Within HSE06 hybrid DFT, the vacancy-B pair (Vac_N–B_Al) in wurtzite AlN (charge +2, spin 1/2, about Cs symmetry, nucleus: Al with 4 N at 1.88 to 1.91 Å, 3.0 Å from the atom with the most spin, mean of 2 alike) (remark: the sign means little, as η is near 1) is found to have a quadrupole coupling eQVzz/h of ²⁷Al of -2.26 MHz and a field-gradient asymmetry η of 1. Within PBEsol on HSE06 geometries, the vacancy-Mg pair (Vac_O–Mg_Al) in theta-Al2O3 (charge 0, spin 1/2, on the O site with 3 Al at a mean 1.83 Å and the Al site with 6 O at a mean 1.93 Å, about C1 symmetry, nucleus: Al with 5 O at 1.85 to 1.91 Å, 3.45 Å from the atom with the most spin) (remark: this charge is never the stable one) is found to have a quadrupole coupling eQVzz/h of ²⁷Al of 8.57 MHz and a net spin on the atom (in its Voronoi cell) of 0.119 electrons.